When ordered In$_{0.625}$Ga$_{0.375}$Sb$_{0.5}$As$_{0.5}$ (R3m, rhombohedral) is calculated with DFT-PBEsol, the formation energy is -0.11 eV per atom. When the titanium cobalt nickel germanide TiCoNi$_{2}$Ge$_{2}$ (P4mm, tetragonal) is calculated with DFT (LDA) (remark: doubtful: it includes the strain energy of another functional's geometry), the formation energy is -0.33 eV per atom.